Calculated properties

monoclinic Nb2PdTe6 (space group C2/m, No. 12) by r2SCAN+rVV10, for the best-conducting or the mean polarisation => first plasmon energy Ep (best-conducting or mean polarisation) 18.07 eV
CrCuB (space group Cmcm) by r2SCAN => maximum atomic magnetic moment μ_max 1.54 Bohr magnetons, saturation magnetisation μ_0M_s 0.67 T, Fermi-level spin polarization magnitude 7 %, lowest energy among non-FM spin configurations, referenced to FM 50 meV per magnetic atom
tetragonal CsBO4H4 (space group P4212, No. 90) by HSE06 => computed direct gap Eg^dir 6.98 eV
Pb(SCN)Cl (space group P-1), gap: HSE06, wavelength: 589, thickness: 500 by PBE with spin-orbit coupling, by independent particles and with the shift to HSE06's gap, where absorption reaches 1 per μm (remark: by direct transitions alone, 0.07 eV above the indirect gap) => E(α = 1 μm⁻¹) with SOC 3.28 eV
hexagonal AlTi4SiC2 (space group P-6m2, No. 187) by r2SCAN, for the best-conducting or the mean polarisation => first plasmon energy Ep (best-conducting or mean polarisation) 17.09 eV
orthorhombic barium titanium sulfide (space group Cmc21, No. 36) by r2SCAN+rVV10 => magnetic moment per atom 0.00 Bohr magnetons per atom
cubic TlPd2Y (space group Fm-3m, No. 225) by r2SCAN => width of the hyperbolic energy window 0.00 eV, chroma 27, lightness in CIE L*a*b* colour space 72, redness (a*) 14, colour coordinate b* 23, lowest of the three principal plasma energies 6.08 eV
tetragonal GaInZnSe4 (space group I-4, No. 82) by GW (G0W0 from r2SCAN) => computed band gap 2.29 eV
tetragonal BiIn9Ba3Te2 (space group I4/mmm, No. 139) by r2SCAN+rVV10 => magnetic moment per atom 0.00 Bohr magnetons per atom
cubic TlPd2Th (space group Fm-3m, No. 225) by r2SCAN => volumetric mass density 12.61 g cm⁻³, E_hull (compound itself excluded from the hull) 101 meV per atom, atomisation energy per atom 4.67 eV/atom, DOS at the Fermi level 0.87 per eV per atom
rock-salt lithium bromide (space group Fm-3m, No. 225) by at 0 K, the Pockels tensor => maximum clamped Pockels coefficient r^S 0.00 pm/V, best-direction ratio of clamped n³r to the dielectric constant along the field 0.00 pm/V, highest clamped EO figure of merit n³r 0.00 pm/V
rhombohedral TlRbO2 (space group R-3m, No. 166) by DD-r2SCANH with spin-orbit coupling => Eg^dir − Eg (DD-r2SCANH) 0.11 eV
orthorhombic NiLuGe3 (space group Cmmm, No. 65) by r2SCAN => volume 17.3 Å³ per atom
trigonal Zn2CaN2 (space group P-3m1, No. 164) by r2SCAN+rVV10 => volumetric mass density 5.44 g cm⁻³, E_hull (compound itself excluded from the hull) -108 meV per atom, atomisation energy per atom 3.63 eV/atom
hexagonal SnHgSr (space group P63mc, No. 186) by r2SCANh => ΔEf -0.65 eV/atom
rhombohedral calcium uranate (space group R-3m, No. 166) by r2SCAN => volumetric mass density 7.44 g cm⁻³, atomisation energy per atom 6.63 eV/atom; vs experiment: density = 7.45 g/cm³
skutterudite rhodium triphosphide by r2SCAN => volumetric mass density 5.03 g cm⁻³, E_hull (compound itself excluded from the hull) -112 meV per atom, atomisation energy per atom 4.57 eV/atom, DOS at the Fermi level 0.05 per eV per atom; vs experiment: density = 5.05 g/cm³ (skutterudite, 298 K, X-ray density)
orthorhombic Os2O3Cl2 (space group Pmmm, No. 47) by r2SCAN => magnetic moment per atom 0.00 Bohr magnetons per atom
rhombohedral BiLuBa2O6 (space group R-3, No. 148) by a calculation of effective masses (r2SCAN on HSE06's structure, without spin-orbit coupling) => smallest principal effective mass of holes 1.10 m0, largest principal effective mass of holes 1.47 m0, splitting between the top two valence bands at the VBM 0.09 eV, smallest splitting between the lowest and next conduction bands near the conduction band minimum 3.02 eV, closest approach in energy of the top valence band to the next lower band around the VBM 0.01 eV
tetragonal PbIn2TlBa (space group I-4m2, No. 119) by r2SCAN => magnetic moment per atom 0.00 Bohr magnetons per atom
rhombohedral InKS2 (space group R-3m, No. 166) by HSE06 => computed direct gap Eg^dir 3.11 eV
hexagonal Co3Ti3B2P (space group P-62m, No. 189) by phonons alone in r2SCAN, at 300 K => electron λ_mfp (300 K, r2SCAN) 7.2 nm
monoclinic H2B2P2O7 (space group C2/c, No. 15) by r2SCAN => volume 10.6 Å³ per atom
cubic Ag2MgCa (space group Fm-3m, No. 225) by PBEsol => volumetric mass density 5.53 g cm⁻³, DOS at the Fermi level 0.48 per eV per atom